| compound | space group | theory | remark | highest zone-center phonon [cm-1] |
|---|---|---|---|---|
| Hf4Pt3Au | Pm | SevenNet-0 (machine-learned potential) | without LO-TO splitting | 130 |
| MoSe4Ta2 | C2/m | PET-OMat-S (machine-learned potential) | without LO-TO splitting | 251 |
| AsLiMgPt | F-43m | PBEsol | without LO-TO splitting | 339 |
| BeCdSe2 | I-42d | SOGGA | without LO-TO splitting | 514 |
| Mo2Ta | P63/mmc | PBEsol | without LO-TO splitting | 350 |
| TiCo5Al4 | P4/mmm | SevenNet-l3i5 (machine-learned potential) | without LO-TO splitting | 348 |
| YIrP | P-6m2 | PET-OMat-S (machine-learned potential) | without LO-TO splitting | 355 |
| Al3As2P | I-4m2 | PBEsol | without LO-TO splitting | 423 |